First-principles data

* pyrochlore O7V2Y2: r²SCAN+U (remark: the magnetic order is undecided) net spin moment 0.2 Bohr magnetons per atom
* CuMnO6Y2 [P2_1/c, #14]: r²SCAN net spin moment 0.2 Bohr magnetons per atom
* SbTe [P-3m1, #164]: vdW-DF-cx net spin moment 0.0 Bohr magnetons per atom
* BaHgZnSb2 [Pnma]: r²SCAN net spin moment 0.0 Bohr magnetons per atom
* almandine (Al2Fe3O12Si3): r²SCAN+U (remark: the magnetic order is undecided) net spin moment 0.0 Bohr magnetons per atom
* GeLaRh [P2_13, #198]: r²SCAN net spin moment 0.0 Bohr magnetons per atom
* potassium hexafluoroarsenate [R-3, #148]: r²SCAN+rVV10 net spin moment 0.0 Bohr magnetons per atom
* cubic sodium bismuthide: r²SCAN net spin moment 0.0 Bohr magnetons per atom
* CsHgScTe3 [Cmcm, #63]: r²SCAN net spin moment 0.0 Bohr magnetons per atom
* RaBaGe [Pnma]: HSE net spin moment 0.0 Bohr magnetons per atom
* KNa2P [P63/mmc]: r²SCAN+rVV10 net spin moment 0.0 Bohr magnetons per atom
* KZnAs [P4/nmm]: GGA-PBE net spin moment 0.0 Bohr magnetons per atom